PET-OMat-S+D3(BJ) (machine-learned potential) gives lanthanum scandate (LaScO3) [P-6m2] a min. optical phonon freq. at Γ (imag. as negative) of 100.0 cm^-1, an average lattice thermal conductivity at 300 K of 8.691 W/m-K, a 300 K lattice thermal conductivity (LTC) transverse to the c axis of 7.580 W/m-K, a lattice thermal conductivity κL along c at 300 K of 10.91 W/m-K and an average lattice thermal conductivity of the isotopically pure crystal at 300 K of 8.693 W/m-K.
r2SCAN+rVV10 predicts that AlBN2 [Cm] (under biaxial strain of +1.5% in the (001) plane) has a min. optical phonon freq. at Γ (imag. as negative) of 252.9 cm^-1, an average lattice thermal conductivity at 300 K of 195.1 W/m-K and an average lattice thermal conductivity of the isotopically pure crystal at 300 K of 201.4 W/m-K.
PBEsol predicts that CsNa2H2F [Immm] has a volume per atom of 18.3 Å^3/atom.
optB88-vdW predicts that Cs3Au2Cl2Br3 [I4/mmm] has an enthalpy of formation of -1.29 eV/atom.
PBEsol predicts that AgVF6 [C2/m] (remark: doubtful) has an effective mass of electrons of 2.96 m_e.
PET-OMat-S+D3(BJ) (machine-learned potential) gives Na2GeMoN4 [I-4] a GH of 41.97 GPa, a Hill-averaged Young's modulus of 107.8 GPa, an elastic stiffness constant C11 of 143.3 GPa, an elastic stiffness constant C12 of 40.81 GPa, an elastic stiffness constant C13 of 68.64 GPa and an elastic stiffness constant C33 of 110.0 GPa.
PBEsol gives NbAg2Cu [P4/mmm] a volume per atom of 16.0 Å^3/atom.
PBEsol+DMFT predicts that Pd3Al [Immm] has a highest long-lived on-site d-electron moment in the paramagnetic (PM) phase of 0.016 μ_B, a largest instantaneous d-shell moment m_inst of 0.696 μ_B and a QP mass enhancement of 1.037.
PBEsol gives YMnRuGe2 [F222] a volume per atom of 16.8 Å^3/atom.
r²SCAN predicts that FrPdO2 [Cmcm] has a unit-cell parameter a of 5.445 Å, a b lattice parameter of 12.54 Å, a unit-cell parameter c of 5.921 Å, a density ρ of 5.936 g/cm3 and an average nearest-neighbor distance of 2.233 Å.
SevenNet-0 (machine-learned potential) gives magnesium boron nitride (Mg3BN3) [P4/mmm] an enthalpy of formation of -0.90 eV/atom.
LDA gives Cs3Rb3H3BrCl2 [Cm] an effective mass of electrons of 0.47 m_e.
MS-PBEl predicts that ZrHf2SSe5 [P3m1] (remark: doubtful: it includes the strain energy of another functional's geometry) has an enthalpy of formation of -1.37 eV/atom.
HSE06 predicts that magnesium indium telluride (MgIn2Te4) [I4/m] (remark: without LO-TO splitting) has a top zone-centre optical mode of 220 cm^-1.
r2SCAN+rVV10 predicts that Hf2SnS4Se2 [Cm] has an effective mass of electrons of 0.49 m_e.
SOGGA predicts that Ba3MgO [Pm-3m] (+1% biaxial strain in the (001) plane) has a N(E) within ~0.2 eV of EF of 0.997 states/eV per atom, an E_strain of 0.479 meV/atom and a mean in-plane normal stress in the tension-positive convention of 0.273 GPa.
PBEsol predicts that Mg3TiRh4 [P4/mmm] has a N(E) within ~0.2 eV of EF of 0.385 states/eV per atom, a GH of 73.96 GPa, a Hill-averaged Young's modulus of 190.3 GPa, an elastic stiffness constant C11 of 256.0 GPa, an elastic stiffness constant C12 of 95.66 GPa and an elastic stiffness constant C13 of 104.9 GPa.
r²SCAN gives Pt2Pb3Se2Te3 [R3m] a volume per atom of 26.6 Å^3/atom.
PBEsol predicts that Ca2ZnNi2 [Immm] (+1.6% biaxial strain parallel to (100), zero out-of-plane strain) has a min. optical phonon freq. at Γ (imag. as negative) of 107.7 cm^-1.
HSE06 predicts that BaHfP2 [R-3m] has a N(E) within ~0.2 eV of EF of 0.086 states/eV per atom.
r2SCAN+SOC gives PtCu2Zn3 [P4/mmm] (using the PtAu2Zn3 cell parameters) a N(E) within ~0.2 eV of EF of 0.267 states/eV per atom.
SevenNet-l3i5 (machine-learned potential) gives Ca2Sn3As [Cm] a B0 of 38 GPa.
HISS predicts that Ag4Cl3Br [I-42m] (+0.75% uniaxial strain along [001]) has a calculated lowest direct bandgap of 3.229 eV.
LDA gives O [Cmme] a volume per atom of 10.5 Å^3/atom.